We ran DFT-r2SCAN on Eu1 Li1 Lu1 S3 in C2/m, No. 12 and found that its ρ × λ (worst axis) is 578 ×10⁻¹⁶ Ω m².
We ran DFT-r2SCAN on Ni2 Sc5 Te2 in Pnma, No. 62 and found that its E_f is -0.8 eV per atom.
We ran DFT-HSE06 on As1 Ba4 Bi1 O1 in Cmcm, No. 63 and found that its calculated Eg^dir is 1.15 eV, its calculated Eg^SOC is 0.74 eV and its calculated SOC-corrected minimum direct gap is 0.76 eV.
When apatite-type Ba5Mn3O12F is calculated with r2SCAN+U, the DOS effective mass md* of the conduction band is 7.7 m_e, the NC (300 K) is 5.4e+20 cm⁻³, the energy of the next same-spin conduction band above the lowest conduction band is 0.00 eV, the absolute energy difference between the majority- and minority-spin conduction band edges is 0.03 eV, the mh is 7.8 m_e and the hole DOS effective mass is 5.7 m_e.
When SrNi in R-3m is calculated with r2SCAN+rVV10, the electronic density of states at the Fermi level N(EF) is 0.44 per eV per atom.
We ran r2SCAN+rVV10 on Pt3Bi4Te2 in P31m and found that its stiffness matrix element C11 is 89.6 GPa, its stiffness matrix element C12 is 34.3 GPa, its stiffness matrix element C13 is 41.5 GPa, its stiffness matrix element C33 is 63.3 GPa, its stiffness matrix element C44 is 21.1 GPa and its stiffness matrix element C15 is -10.6 GPa.
We ran r2SCAN+rVV10 on Br6 Pb1 Tc1 in C2/m, No. 12 and found that its electron effective mass is 7.40 m_e.
We ran DFT-r2SCAN on Cu1 In1 La4 in C2/c, No. 15 and found that its ρ × λ (worst axis) is 39.9 ×10⁻¹⁶ Ω m².
When I4 Mn1 Pb1 in C2/m, No. 12 is calculated with r2SCAN+U+rVV10, the atomic volume is 38 A^3/atom.
We ran r2SCAN+rVV10 on Tl2BiScS4 in P2/m and found that its convex hull distance ΔE_hull is 15 meV atom⁻¹, its atomisation energy per atom is 4.01 eV per atom, its theoretical density is 6.60 g/cm^3 and its spin-orbit-corrected formation energy per atom is -0.959 eV per atom.
When As1 Bi2 Sc4 Te1 in P2/m, No. 10 is calculated with r2SCAN+rVV10, the minimum scandium–arsenic bond distance d_min is 2.77 Å, the minimum scandium–bismuth bond distance d_min is 2.91 Å and the minimum scandium–tellurium bond distance d_min is 2.92 Å.
When B1 Co1 N1 Th1 in P4/nmm, No. 129 is calculated with DFT-r2SCAN, the imaginary part of the dielectric constant due to interband transitions at 0.5 eV is 14, the imaginary part of the dielectric constant due to interband transitions at 0.75 eV is 13, the imaginary part of the dielectric constant due to interband transitions at 1 eV is 15, the imaginary part of the dielectric constant due to interband transitions at 1.25 eV is 13, the imaginary part of the dielectric constant due to interband transitions at 1.5 eV is 13 and the imaginary part of the dielectric constant due to interband transitions at 2 eV is 12.
We ran DFT-r2SCAN on Hf3 Ir2 Ru1 in Cmmm, No. 65 and found that its PDOS(EF) of hafnium 5d orbitals per eV per atom of Hf is 0.47, its PDOS(EF) of ruthenium 4d orbitals per eV per atom of Ru is 0.52 and its PDOS(EF) of iridium 5d orbitals per eV per atom of Ir is 0.52.
We ran r2SCAN+rVV10 shifted to the HSE06 gap on Ca3 La2 P6 U1 in C2/m, No. 12 and found that its calculated absorption onset relative to the band gap is 0.13 eV, its direct optical absorption onset E_onset at 10 μm⁻¹ is 1.67 eV, its α_dir(589 nm) is 34 per μm and its ideal solar cell efficiency η (thickness L = 0.5 μm, direct absorption) is 28.9 %.
We ran r2SCAN+rVV10 shifted to the HSE06 gap on Cs8P2S in Immm and found that its refractive index n along [100] at λ = 589 nm is 2.75, its index of refraction along b at a wavelength of 589 nm is 2.56 and its refractive index nc at 589 nm is 3.82.
When Mg1 Rb2 S4 Sn1 in I-4, No. 82 is calculated with DFT-HSE06, the calculated Eg^dir is 3.58 eV, the calculated Eg^SOC is 3.58 eV and the calculated SOC-corrected minimum direct gap is 3.58 eV.
We ran DFT-r2SCAN on Al1 Ir1 Rh1 Zr1 in F-43m, No. 216 and found that its electronic density of states at the Fermi level N(EF) is 0.65 per eV per atom.
We ran DFT-r2SCAN on Ca2 O6 Sb1 Y1 in R3, No. 146 and found that its stiffness matrix element C15 is -9.6 GPa.
When Cl6 K1 Ti1 V1 in C2/c, No. 15 is calculated with r2SCAN+U+rVV10, the hole effective mass along [100] is 32 m_e.
We ran DFT-r2SCAN on F7 K3 Mg2 in I4/mmm, No. 139 and found that its energy separation between the two highest valence bands is 0.00 eV.
We ran DFT-r2SCAN on Sb1 Ti2 Zr1 in Cmcm, No. 63 and found that its E_f is -0.6 eV per atom.
We ran DFT-r2SCAN on Fe2MnAl in I4mm and found that its ⟨V_Bader⟩(Fe) is 14.1 Å3, its ⟨V_Bader⟩(Mn) is 13.5 Å3 and its ⟨V_Bader⟩(Al) is 8.9 Å3.
We ran r2SCAN+rVV10 on K6EuI8 in Fm-3m and found that its ΔE to next VB (same spin) is 0.00 eV and its ΔE to VB top of opposite spin is 2.98 eV.
We ran DFT-r2SCAN on B1 Co3 Zr1 in Pm-3m, No. 221 and found that its electron occupation of the 4d subshell per zirconium atom is 3.0, its occupied Zr 4d band center relative to the Fermi level is -2.98 eV, its electron occupation of the 3d subshell per cobalt atom is 7.9, its occupied Co 3d band center relative to the Fermi level is -2.29 eV, its electron occupation of the 2p subshell per boron atom is 2.8 and its occupied B 2p band center relative to the Fermi level is -4.75 eV.
We ran DFT-r2SCAN on Al2 Cu2 Pd1 Pt1 Ti2 in P-4m2, No. 115 and found that its E_f is -0.7 eV per atom.
We ran DFT-r2SCAN on TlRuTeO6 in P312 and found that its DOS effective mass md* of the conduction band is 6.7 m_e, its NC (300 K) is 4.3e+20 cm⁻³, its energy of the next same-spin conduction band above the lowest conduction band is 0.41 eV, its mh is 2.0 m_e, its hole DOS effective mass is 3.4 m_e and its valence band effective density of states Nv at 300 K is 1.6e+20 cm⁻³.
We ran DFT-r2SCAN on Au1 Pt1 Sr4 in P4/mmm, No. 123 and found that its unscreened free-electron (Drude) plasma energy is 3.06 eV, its position of the lowest plasmon resonance is 9.74 eV, its −ε′/ε″ (633 nm) is 0.88, its percentage of solar radiation absorbed by an opaque slab is 40 %, its daylight transmission at 10 nm thickness is 48 % and its hyperbolic window width is 0.00 eV.
When Cr4InGeN2 in P-6m2 is calculated with DFT-r2SCAN, the ⟨V_Bader⟩(Cr) is 10.0 Å3, the ⟨V_Bader⟩(In) is 22.3 Å3, the ⟨V_Bader⟩(Ge) is 19.0 Å3 and the ⟨V_Bader⟩(N) is 10.3 Å3.
When Sb1 Te5 in P2/m, No. 10 is calculated with r2SCAN+rVV10, the hyperbolic window width is 0.35 eV and the average imaginary part of the interband relative permittivity (800–2500 nm) is 66.
We ran r2SCAN+rVV10 on K8P2Po in Immm and found that its electron occupation of the 3p subshell per potassium atom is 6.0, its occupied K 3p band center relative to the valence band maximum is -14.93 eV, its electron occupation of the 3p subshell per phosphorus atom is 4.8, its occupied P 3p band center relative to the valence band maximum is -0.30 eV, its electron occupation of the 6p subshell per polonium atom is 5.3 and its occupied Po 6p band center relative to the valence band maximum is -2.14 eV.
When Ce1 Rb4 Sc3 Te8 in R-3m, No. 166 is calculated with r2SCAN+rVV10, the fully spin-polarised energy range at the top of the valence band is 0.69 eV and the onset of opposite-spin states above the bottom of the conduction band is 0.02 eV.
We ran r2SCAN+rVV10 on Y4N2Te3 in Pnna and found that its ⟨V_Bader⟩(Y) is 15.8 Å3, its ⟨V_Bader⟩(N) is 18.3 Å3 and its ⟨V_Bader⟩(Te) is 43.9 Å3.